Calculated properties

Crystal; System; Functional; Remark; Result
gas-phase reaction Mo(CO)5 + SiF(OH)(OSiH3)2 → MoH(OSiF(OSiH3)2)(CO)5; "second reactant: a molecular model of a silanol beside a fluoride; surface modeled: silica"; ωB97M-V//ωB97X-D3(BJ); "not checked against measurements; the path may end in a higher isomer of the product"; "heat of reaction ΔH at 298 K -36.2 kJ mol⁻¹; ΔGr at 1 bar and 100 °C 35.1 kJ mol⁻¹; ΔGr at 1 bar and 200 °C 55.1 kJ mol⁻¹; ΔGr at 1 bar and 300 °C 75.0 kJ mol⁻¹; ΔGr at 1 bar and 400 °C 94.9 kJ mol⁻¹"
bimolecular gas-phase exchange ZrCl₄ + GeH₄ → ZrHCl₃ + GeH₃Cl; -; PW6B95-D3(BJ)//ωB97X-D3(BJ); not checked against measurements; heat of reaction ΔH at 298 K 134.5 kJ mol⁻¹
vapor-phase HF addition to RuO₄ producing RuO₃(OH)F; -; PW6B95-D3(BJ)//ωB97X-D3(BJ); "not checked against measurements; a species has a lower, rearranged form"; heat of reaction ΔH at 298 K 86.5 kJ mol⁻¹
gas-phase protolysis Pt(MeCp)(CH3)3 + PH3 → Pt(MeCp)(CH3)2(PH2) + CH4; -; PBE0-D3(BJ)//ωB97X-D3(BJ); the same calculation in ωB97M-V missed its lab check on transition metals' reaction enthalpies; heat of reaction ΔH at 298 K -93.0 kJ mol⁻¹